Simulation summary

B20 nickel monosilicide (P2$_{1}$3, No. 198), $\mathrm{Pd_{Si}}$, 1-in-16 replacement | MS-PBEl (remark: doubtful: it includes the strain energy of another functional's geometry) | substitutional energy: -1.63 eV
C14 Laves phase TaCo$_{2}$, $\mathrm{Mn_{Co}}$ (site 1 of 2), 1-in-24 replacement | r2SCAN+rVV10 (remark: doubtful: it includes the strain energy of another functional's geometry) | substitutional energy: -0.05 eV
hexagonal ordered Ga$_{0.5}$Al$_{0.5}$Te (P$\bar{6}$m2, No. 187), $\mathrm{Zn_{Ga}}$, 1-in-8 replacement | rVV10 (remark: doubtful) | substitutional energy: 0.20 eV
orthorhombic SrCaInN (Cmcm, No. 63), $\mathrm{Ba_{Ca}}$, 1-in-8 replacement | hybrid DFT (HSE06) | substitutional energy: 1.04 eV
Sb2STe2 (Cm), Br substituting for S (3-fold site), 1 in 6 | r2SCAN+D3(BJ) | substitutional energy: -0.41 eV
Mg2SnSiN4 (I-42m), Al substituting for Si, 1 in 5 | DFT (PBEsol) | substitutional energy: 1.85 eV
orthorhombic HfIrPtNi (Pmmm, No. 47), $\mathrm{Au_{Pt}}$, 1-in-8 replacement | DFT (PBEsol) | substitutional energy: 0.78 eV
As2Se3 (C2/m), Te substituting for As (6-fold site), 1 in 12 | DFT (LDA) (remark: doubtful) | substitutional energy: 0.78 eV
rhombohedral ordered GaP$_{0.125}$As$_{0.875}$ (R3, No. 146), $\mathrm{Si_{Ga}}$ (site 2 of 4), 1-in-16 replacement | MACE-MPA-0 (machine-learned potential) | substitutional energy: 0.38 eV
ZnAs2 (P43212), In substituting for Zn, 1 in 16 | hybrid DFT (HSE06) (remark: doubtful: the cell isn't fully relaxed) | substitutional energy: 1.09 eV
cubic Ba$_{2}$CdPoO$_{6}$ (Fm$\bar{3}$m, No. 225), $\mathrm{P_{Po}}$, 1-in-4 replacement | r2SCAN+rVV10 | substitutional energy: -2.65 eV
Sc2In3AlN6 (P31m), Si substituting for N (next to 3 In and 1 Sc), 1 in 18 | DFT (PBEsol) | substitutional energy: 4.34 eV